MgZrNi4 (F-43m)
functional: DFT-PBEsol
mean atomic volume: 13.0 Å^3/atom

ZrTaGa4 (P6/mmm)
functional: PET-OMat-S (machine-learned potential)
remark: without LO-TO splitting
highest optical phonon frequency at Γ: 216 cm^-1

Ti5MoFe6 (Immm)
functional: DFT-r2SCAN
remark: doubtful
magnetic moment per atom: 0.18 μB per atom

ordered Al0.5Ga0.5SbO4 (Cm)
functional: DFT-PBEsol
mean atomic volume: 12.2 Å^3/atom

BiAlF6 (R-3)
functional: HSE06+BSE
binding energy of the lowest zero-momentum exciton: 1.538 eV
E_X (lowest bright state): 5.552 eV
photon energy at which the absorption coefficient reaches 10 μm⁻¹: 5.341 eV
reflectance at 589 nm: 6.076 %
index of refraction at 589 nm: 1.654

ordered Ba0.8Ca0.2Te (R-3m)
functional: GW (G₀W₀@HSE06)
theoretical E_g: 2.54 eV

K5AgO2Po (P4/mmm)
functional: DFT-r2SCAN
remark: doubtful
conduction-band effective mass: 0.55 m0

ordered Ba1.5Sr0.5VO4 (Amm2)
functional: DFT-PBEsol
magnetic moment per atom: 0.11 μB per atom

ZrSn2S4Se2 (Cm), +1.6% uniaxial strain parallel to [010]
functional: r2SCAN+D3(BJ)
hole eff. mass (directional harmonic avg.): 1.055 m0
E_strain: 2.173 meV per atom
axial stress under uniaxial loading (tensile positive): 1.794 GPa

NiCu6Ge (P-6m2)
functional: SevenNet-l3i5 (machine-learned potential)
bulk modulus: 163 GPa

GeBi2Se4, nanosheet
functional: GW (G₀W₀@r2SCAN)
theoretical E_g: 0.61 eV

MgBeMn4Se6 (P3m1)
functional: DFT-PBEsol
near-Fermi-level density of states (DOS, window half-width ≈ 0.4 eV): 0.328 states/eV per atom
degree of spin polarisation around E_F: -49.30 %
max. atomic spin moment m_s: 4.151 μB

Ca4Co3Ir3Pb2 (R-3m), (0001)-plane biaxial strain: +3%
functional: PBEsol+DMFT
highest long-lived on-site d-electron moment in the paramagnetic (PM) phase: 1.267 μB
largest instantaneous d-shell moment m_inst: 1.710 μB
mass enhancement m*/m: 4.343

α-Ga4GeO8 (C2/m), -1.5% uniaxial strain along [010]
functional: DFT-PBEsol
theoretical E_g: 2.32 eV

Sc7Ni2Te2 (Imm2), +1.5% uniaxial strain parallel to [100]
functional: r2SCAN+rVV10
mean atomic volume: 21.4 Å^3/atom

WPd12 (Im-3)
functional: rVV10
near-Fermi-level density of states (DOS, window half-width ≈ 0.4 eV): 1.120 states/eV per atom